{"formula": "Cs₃RbAu₂AsP", "sg": "Pm, No. 6", "xc": "DFT (PBEsol)", "lowest Γ-point phonon frequency excluding acoustic modes (imaginary reported as negative) [cm-1]": 34.48}
{"formula": "Sc₂AgGa", "sg": "Fm-3m, No. 225", "xc": "DFT-LDA", "lowest Γ-point phonon frequency excluding acoustic modes (imaginary reported as negative) [cm-1]": 87.25}
{"formula": "MoCu₂", "sg": "P6/mmm, No. 191", "xc": "MACE-MPA-0 (machine-learned potential)", "lowest Γ-point phonon frequency excluding acoustic modes (imaginary reported as negative) [cm-1]": 84.77}
{"formula": "Mg4RhPd2Au", "sg": "R-3m", "case": "-2% uniaxial strain along [0001]", "xc": "PET-MAD-S 1.6 (machine-learned potential)", "lowest Γ-point phonon frequency excluding acoustic modes (imaginary reported as negative) [cm-1]": 74.95}
{"formula": "CoPt₈", "sg": "I4/mmm, No. 139", "xc": "DFT (PBEsol)", "lowest Γ-point phonon frequency excluding acoustic modes (imaginary reported as negative) [cm-1]": 93.22}
{"formula": "Nb₁₁Os", "sg": "Immm, No. 71", "xc": "r2SCAN meta-GGA", "lowest Γ-point phonon frequency excluding acoustic modes (imaginary reported as negative) [cm-1]": 112.9}
{"formula": "Zr₂InN", "sg": "R3m, No. 160", "xc": "r2SCAN meta-GGA", "lowest Γ-point phonon frequency excluding acoustic modes (imaginary reported as negative) [cm-1]": 84.63}
{"formula": "In₂Ga₃PAs₄", "sg": "R3m, No. 160", "xc": "PET-MAD-S 1.6 (machine-learned potential)", "lowest Γ-point phonon frequency excluding acoustic modes (imaginary reported as negative) [cm-1]": 37.00}
{"formula": "Sr₂AsI", "sg": "R-3m, No. 166", "xc": "CHGNet 0.3.0+D3(BJ) (machine-learned potential)", "lowest Γ-point phonon frequency excluding acoustic modes (imaginary reported as negative) [cm-1]": 72.82}
{"formula": "BaAu₂", "sg": "P6/mmm, No. 191", "xc": "HSE06 hybrid DFT", "lowest Γ-point phonon frequency excluding acoustic modes (imaginary reported as negative) [cm-1]": 47.25}
{"formula": "Ni₂CuSn", "sg": "I4/mmm, No. 139", "case": "+2% isotropic strain within the (001) plane", "xc": "r2SCAN meta-GGA", "lowest Γ-point phonon frequency excluding acoustic modes (imaginary reported as negative) [cm-1]": 151.7}
{"formula": "wurtzite AlN", "sg": "P6₃mc, No. 186", "case": "-2.4% isotropic strain within the (10-10) plane", "expt.": "unstrained AlN (P63mc): thermal conductivity 260 W/(m K) (ceramic, >99.8% purity); unstrained AlN (hexagonal, P63mc): thermal conductivity 285 W/(m K); unstrained AlN (wurtzite, P63mc): thermal conductivity 180 W/(m K) (ceramic)", "xc": "DFT (PBEsol)", "lowest Γ-point phonon frequency excluding acoustic modes (imaginary reported as negative) [cm-1]": 234.1, "orientation-averaged phonon thermal conductivity at 300 K [W m⁻¹ K⁻¹]": 352.9, "κ_L perpendicular to c at 300 K [W m⁻¹ K⁻¹]": 358.3, "c-axis lattice thermal conductivity at 300 K [W m⁻¹ K⁻¹]": 341.9, "mean κ_lat of the monoisotopic crystal at T = 300 K [W m⁻¹ K⁻¹]": 353.3}
{"formula": "NiMn", "sg": "R-3m, No. 166", "xc": "r2SCAN meta-GGA", "lowest Γ-point phonon frequency excluding acoustic modes (imaginary reported as negative) [cm-1]": 86.31}
{"formula": "Li₄NI", "sg": "P4/nmm, No. 129", "xc": "PET-MAD-S 1.6+D3(BJ) (machine-learned potential)", "lowest Γ-point phonon frequency excluding acoustic modes (imaginary reported as negative) [cm-1]": -249.7}
{"formula": "In₄Al₃N₂Sb₅", "sg": "R3m, No. 160", "xc": "r2SCAN meta-GGA", "lowest Γ-point phonon frequency excluding acoustic modes (imaginary reported as negative) [cm-1]": -181.5}
{"formula": "NbS2", "sg": "R-3m", "case": "at 1 GPa", "xc": "r2SCAN+D3(BJ)", "lowest Γ-point phonon frequency excluding acoustic modes (imaginary reported as negative) [cm-1]": 226.0}